{"formula": "gas-phase dissociative electron attachment e⁻ + GaMe2(StBu) → GaMe(StBu) + CH3⁻", "xc": "B2GP-PLYP-D3(BJ)//ωB97X-D3(BJ)", "remark": "not checked against measurements", "thermochemical threshold energy at 0 K [eV]": 3.13}
{"formula": "Mo(N(CH₃)₂)3* on Si-terminated Mo₃Si(110)", "xc": "rev-vdW-DF2", "net Bader charge on the adsorbate [e]": -0.09, "work function change on adsorption (one adsorbate per 2.03 nm²) [eV]": -0.82, "highest harmonic wavenumber of the adsorbate [cm-1]": 3020}
{"formula": "the aqueous cleavage of the Si-Si bond of Si(SiH3)2(OH)-SiH3 (a cluster model of silicon) by HF", "case": "4 further explicit waters, etchant at 1 mol/L, associative path", "xc": "ωB97M-V/SMD//B3LYP-D4", "remark": "this method missed its lab check", "Gibbs energy barrier at 25 °C (largest rise from the reactants or any minimum reached first) [kJ/mol]": 90.2, "log10 of the Eyring rate per bond in s⁻¹ (25 °C, 1 mol/L of etchant)": -3.0, "log10 of the second-order Eyring rate constant per bond in L mol⁻¹ s⁻¹ (25 °C, dilute limit)": -3.0}
{"formula": "*CHCCCH → *CHCCC + *H over Mo(321)", "xc": "harmonic transition-state theory on optB88-vdW//rev-vdW-DF2", "remark": "the same calculation in rev-vdW-DF2 missed its lab check on barriers", "log10 of the forward rate constant in s⁻¹ (200 °C)": 6.2, "log10 of the forward rate constant in s⁻¹ (300 °C)": 7.5, "log10 of the forward rate constant in s⁻¹ (400 °C)": 8.3, "log10 of the backward rate constant in s⁻¹ (300 °C, per site at unit coverages)": 4.1, "log10 of the reaction probability per collision from the gas (300 °C)": 0.0}
{"formula": "amorphous SiO₂ with 4.1 OH groups/nm²", "case": "Cl atom (in a molecule with no bond to the surface; bonded to Si; one of 6 alike) of intact adsorbed Si2Cl6, 0.69 nm⁻² coverage", "xc": "r2SCAN ΔSCF on r2SCAN+rVV10 geometries", "remark": "not checked against measurements; one small patch, and a learned potential made the glass; the surface is metastable, as it has a lower form", "core-level Cl 2p3/2 binding-energy shift (relative to Cl bonded to Si in gaseous Si2Cl6) [eV]": -0.60, "initial-state part of the Cl 2p3/2 shift (relative to Cl bonded to Si in gaseous Si2Cl6) [eV]": 0.06, "final-state (screening) part of the Cl 2p3/2 shift (relative to Cl bonded to Si in gaseous Si2Cl6) [eV]": -0.66}
{"formula": "an isolated pair of neutral Ar and W atoms", "case": "lowest electronic state found, relative to the separate atoms", "xc": "scalar-relativistic LDA", "remark": "not checked against measurements", "interaction energy (0.7 Å apart) [eV]": 580.6, "interaction energy (0.8 Å apart) [eV]": 352.4, "interaction energy (0.9 Å apart) [eV]": 217.7}
{"formula": "CH₃N(CH₂)CH₃* + O* → CH₃N(CH)CH₃* + OH* on Ru(0001)", "xc": "rev-vdW-DF2", "remark": "this method missed its lab check", "activation barrier from the separately adsorbed reactants [eV]": 1.46}
{"formula": "2H-WSe2", "sg": "P63/mmc", "case": "K on W's site, with the pure elements as reservoirs", "xc": "r2SCAN+rVV10 with HSE06 band edges", "remark": "not checked against measurements", "formation energy with Fermi level in mid gap [eV]": 5.19, "most stable charge with Fermi level in mid gap [e]": -1}
{"formula": "freestanding HfO₂ membrane with (110) faces and 6 cation layers, derived from the tetragonal P42/nmc polymorph", "case": "indexed with a = 3.6 Å, b = 3.6 Å, c = 5.2 Å, coverage of 1 H₂O per 26 Å² on each surface", "xc": "PBEsol on r2SCAN+rVV10 geometries", "remark": "not checked against measurements", "energy of the crystal that it was cut from relative to the bulk monoclinic (P21/c) phase [meV per cation]": 134.8}
{"formula": "amorphous InGaZnO₄", "case": "O atom (neighbours Ga at 1.85 Å (which has 4 O), Zn at 2.05 Å (5 O), In at 2.17 Å (5 O), In at 2.42 Å (5 O)), melt-quench model no. 6, without defects", "xc": "HSE06 ΔSCF on r2SCAN geometries", "remark": "not checked against measurements; a learned potential made the glass", "core-level O 1s binding-energy shift (relative to its element's mean in the defect-free film) [eV]": 0.16}
{"formula": "amorphous In-Ga-Zn oxide (In:Ga:Zn = 4:1:1)", "case": "O atom (neighbours Ga at 1.90 Å (which has 5 O), In at 2.12 Å (6 O), In at 2.22 Å (6 O), Zn at 2.27 Å (5 O)), defect-free, quenched sample 4, rearranged to a lower form, 1 eV broadening, energy scale calibrated to ZnO's measured peak", "xc": "r2SCAN with a full core hole", "remark": "not checked against measurements; a learned potential made the glass", "peak cross-section of the O K-edge absorption (1st of 2 peaks) [Mb]": 1.12, "peak cross-section of the O K-edge absorption (2nd of 2 peaks) [Mb]": 0.95}
{"formula": "gas-phase dissociative ionization e⁻ + TiCpF2 → TiCpF + F⁺ + 2 e⁻", "xc": "PBE0-D3(BJ)//ωB97X-D3(BJ)", "remark": "not checked against measurements", "thermochemical threshold energy at 0 K [eV]": 23.44}
{"formula": "amorphous phase of In-Ga-Zn-O with 2:1:2 cation stoichiometry", "case": "In atom (bonded to 6 O; 3.74 Å from the defect) at interstitial H (charge -1; as a hydroxyl; nearest metals Ga at 2.4 Å, Zn at 2.4 Å, Zn at 2.6 Å, Zn at 2.7 Å and Zn at 2.9 Å)", "xc": "HSE06 on r2SCAN geometries", "remark": "such values missed their lab check, which had only other elements; a learned potential made the glass; metals trap two of the electrons, and in HSE06 such forms are almost never as stable as charge +1; includes a lasting rearrangement of the glass", "quadrupole coupling C_Q of ¹¹⁵In [MHz]": 250}
{"formula": "clean Si(001)-(2×1) surface", "case": "reaction C2H4(g) → C2H4* (addition to dangling bonds; one C atom bonds to each site) at the two atoms of one dimer (bare Si and bare Si), slab model with a 2.36 nm² lateral cell", "xc": "r2SCAN+rVV10", "remark": "this method missed its lab check on barriers", "activation barrier (from the adsorbed state) [eV]": 0.07, "transition-state energy (relative to the separated reactants) [eV]": -0.79, "reverse barrier [eV]": 1.56}
{"formula": "amorphous phase of In-Ga-Zn-O with 3:1:1 cation stoichiometry", "case": "O atom (neighbours Zn at 1.91 Å (which has 4 O), Zn at 2.03 Å (5 O), In at 2.16 Å (6 O), Zn at 2.28 Å (5 O)), no defects, quench #1, broadening = 1 eV, energy calibrated to expt. ZnO peak", "xc": "r2SCAN with half a core hole", "remark": "such values missed their lab check; a learned potential made the glass", "peak energy of the O K-edge absorption (5th of 5 peaks) [eV]": 545.8}
{"formula": "SiI adsorbate on the silicon-terminated (112) face of tetragonal-phase WSi₂", "xc": "r2SCAN+rVV10//rev-vdW-DF2", "remark": "the same calculation in rev-vdW-DF2 missed its lab check", "formation energy (against SiH4(g), HI(g) and H2(g)) [eV]": -1.30}
{"formula": "sphalerite-structure GaN:Lu (4.17 at.% of cations)", "case": "stress-free, Ga₄₆Lu₂N₄₈ SQS supercell, one configuration", "xc": "HSE06 on r2SCAN+rVV10 geometries", "remark": "not checked against measurements", "highest filled level relative to the wurtzite phase's (aligned at the anions) [eV]": 0.01, "lowest empty level relative to the wurtzite phase's (aligned at the anions) [eV]": -0.18}
{"formula": "β-Ga2O3", "sg": "C2/m", "case": "N on O's site next to interstitial H, in its lowest form at each charge", "xc": "DD-r2SCAN", "remark": "the pair may not be bound; the supercell may bias an open shell's anisotropy; not checked against measurements", "lowest principal value of the elastic dipole (positive if it expands the crystal) (charge +3, Fermi level at the valence band top) [eV]": -0.8, "middle principal value of the elastic dipole (positive if it expands the crystal) (charge +3, Fermi level at the valence band top) [eV]": 13.6, "highest principal value of the elastic dipole (positive if it expands the crystal) (charge +3, Fermi level at the valence band top) [eV]": 17.9}
{"formula": "aq. HO₂⁻ oxidation of GeH(SiH₃)F-SiH₃ (Ge-Si bond, cluster model for SiGe)", "case": "3 extra explicit H2O, [etchant] = 1 M, multistep oxidation pathway", "xc": "ωB97M-V/SMD//B3LYP-D4", "remark": "this method missed its lab check", "electronic energy of the reactant complex relative to the separated reactants [kJ/mol]": -38.7, "electronic energy of the first intermediate relative to the separated reactants (adduct) [kJ/mol]": -43.6, "electronic energy of the second intermediate relative to the separated reactants (with the bond whole) [kJ/mol]": -59.2, "electronic energy of the third transition state relative to the separated reactants (Ge-O forms, Ge-Si breaks, O-O breaks and H transfer) [kJ/mol]": -35.9, "electronic energy of the product complex relative to the separated reactants [kJ/mol]": -532.9}
{"formula": "amorphous phase of In-Ga-Zn-O with 2:1:3 cation stoichiometry", "case": "Zn atom (bonded to 4 O; 3.68 Å from the defect) at an O vacancy (charge 0; the missing O was bonded to 2 In and 2 Zn; nearest metals Zn at 1.6 Å, In at 1.7 Å, In at 2.4 Å, Zn at 2.4 Å and Zn at 3.7 Å)", "xc": "HSE06 on r2SCAN geometries", "remark": "such values missed their lab check; a learned potential made the glass", "quadrupole coupling C_Q of ⁶⁷Zn [MHz]": 19.7}
{"formula": "La₇Pt₃", "sg": "P6₃mc", "case": "at the r2SCAN equilibrium geometry", "xc": "r2SCAN with spin–orbit coupling + Boltzmann transport with a constant mean free path", "remark": "the same calculation in r2SCAN missed its lab check; the mean Hall coefficient's sign depends on the scattering that is assumed", "ordinary weak-field Hall coefficient at 295 K (negative if electron-like) (field along a) [×10⁻¹⁰ m³/C]": 6.55, "ordinary weak-field Hall coefficient at 295 K (negative if electron-like) (field along c) [×10⁻¹⁰ m³/C]": 1.59, "ordinary weak-field Hall coefficient at 295 K (negative if electron-like) (averaged over directions) [×10⁻¹⁰ m³/C]": 4.90}
{"formula": "reaction Cu(iPr-amd)* + O* → Cu(CH3CH(CH3)NC(CH3)NC(CH3)CH3)* + OH* on Cu(111)", "case": "iPr-amd: N,N'-diisopropylacetamidinate", "xc": "harmonic transition-state theory on RPBE//rev-vdW-DF2", "log10 of the forward rate constant in s⁻¹ (200 °C, per site at unit coverages)": 10.7, "log10 of the forward rate constant in s⁻¹ (300 °C, per site at unit coverages)": 11.2, "log10 of the forward rate constant in s⁻¹ (400 °C, per site at unit coverages)": 11.6, "log10 of the backward rate constant in s⁻¹ (300 °C, per site at unit coverages)": -0.5}
{"formula": "the reaction Ni(CH2CHCH2)Cp(g) + 6 SiH2I2(g) → NiSi2(s) + CpH(g) + 4 SiHI3(g) + CH3CHCH2(g) + 3 H2(g)", "xc": "CCSD(T) with measured sublimation enthalpies and rev-vdW-DF2's formation energy of the solid", "reaction enthalpy at 298 K [eV]": -2.11}
{"formula": "lone Sb atom on a free-standing graphene membrane with a 21.8° tilt grain boundary consisting of pentagons and heptagons", "case": "at the relaxed adatom position", "xc": "r2SCAN+rVV10", "Bader charge of Sb [e]": 0.02, "Hirshfeld moment of Sb [μB]": 2.85, "net spin moment [μB]": 3, "shortest Sb-C distance [Å]": 3.64}
{"formula": "reaction Ti(NH₂)Cl₃* + H* → Ti(NH₂)Cl₂* + HCl* on the N/Ti-terminated TiN(100) surface", "xc": "harmonic transition-state theory on optB88-vdW//rev-vdW-DF2", "remark": "the same calculation in rev-vdW-DF2 missed its lab check on barriers; freeing the products takes more than this barrier; only an estimate, as no saddle converged; a reactant or product has no intact minimum", "log10 of the forward rate constant in s⁻¹ (200 °C, per site at unit coverages)": -9.9, "log10 of the forward rate constant in s⁻¹ (300 °C, per site at unit coverages)": -5.7, "log10 of the forward rate constant in s⁻¹ (400 °C, per site at unit coverages)": -2.7}
{"formula": "gallium zinc oxide (amorphous, 2 Ga per 1 Zn)", "case": "O atom (bonded to 3 Ga; to 2 Ga and 1 Zn without the defect; 3.40 Å from the defect) at an O vacancy holding one H (charge -1; as H on metal; the missing O was bonded to 2 Ga and 1 Zn; nearest metals Ga at 1.3 Å, Ga at 2.0 Å, Zn at 2.1 Å, Ga at 3.1 Å and Ga at 3.3 Å)", "xc": "LAK on r2SCAN geometries", "remark": "such values missed their lab check; a learned potential made the glass; metals trap two of the electrons, and in HSE06 such forms are almost never as stable as charge +1; the sign means little, as η is near 1", "quadrupole coupling C_Q of ¹⁷O [MHz]": 3.94}
{"formula": "clean Cu₂O(111) surface", "case": "ordered monolayer of the thiol C10H5F17S (R-SH → RS* + H*, R = 1H,1H,2H,2H-perfluorodecyl, H* on a surface anion), 2.15 molecules/nm², 2 per cell", "xc": "r2SCAN+rVV10 on rev-vdW-DF2 geometries", "remark": "not checked against measurements; a non-stoichiometric surface may be more stable; includes a rearrangement of the surface", "reaction energy per molecule (from the uncoated surface and the gas, negative if favourable) [eV]": -3.06}
{"formula": "gas-phase EI fragmentation GaHBr + e⁻ → [GaBr]⁺ + H + 2e⁻", "xc": "ωB97M-V//ωB97X-D3(BJ)", "remark": "not checked against measurements", "thermochemical threshold energy at 0 K [eV]": 10.55}
{"formula": "CHCH(CH)O* + O* → CHCH(C)O* + OH* on Ir(211)", "xc": "harmonic transition-state theory on r2SCAN+rVV10//rev-vdW-DF2", "remark": "the same calculation in rev-vdW-DF2 missed its lab check on barriers", "log10 of the forward rate constant in s⁻¹ (200 °C, per site at unit coverages)": -3.7, "log10 of the forward rate constant in s⁻¹ (300 °C, per site at unit coverages)": -0.8, "log10 of the forward rate constant in s⁻¹ (400 °C, per site at unit coverages)": 1.3, "log10 of the backward rate constant in s⁻¹ (300 °C, per site at unit coverages)": 0.2}
{"formula": "an isolated pair of neutral Si and Cu atoms", "case": "lowest electronic state found, the interaction energy over the bare nuclei's repulsion", "xc": "scalar-relativistic r2SCAN", "remark": "not checked against measurements", "screening function (1.1 Å apart)": 0.00618, "screening function (1.2 Å apart)": 0.00417, "screening function (1.3 Å apart)": 0.00274, "screening function (1.4 Å apart)": 0.00170, "screening function (1.5 Å apart)": 0.000927, "screening function (1.6 Å apart)": 0.000312}
{"formula": "Fe adatom on free-standing DV-graphene with 4 rim C atoms exchanged for O", "xc": "rev-vdW-DF2 on r2SCAN+rVV10 geometries", "remark": "not checked against measurements; a lower path may be missing; assumes that the spin changes freely; a lower state that displaces an atom of the sheet isn't counted", "barrier to pass through the sheet from its deepest site [eV]": 1.00}
{"formula": "indium gallium oxide (amorphous, 3 In per 1 Ga)", "case": "O atom (bonded to 2 In and 1 Ga; 2.78 Å from the defect) at interstitial H (charge +1; as a hydroxyl; nearest metals In at 2.5 Å, In at 2.7 Å, In at 2.7 Å, In at 2.9 Å and In at 3.0 Å)", "xc": "LAK on r2SCAN geometries", "remark": "such values missed their lab check; a learned potential made the glass; includes a lasting rearrangement of the glass", "quadrupole coupling C_Q of ¹⁷O [MHz]": 4.86}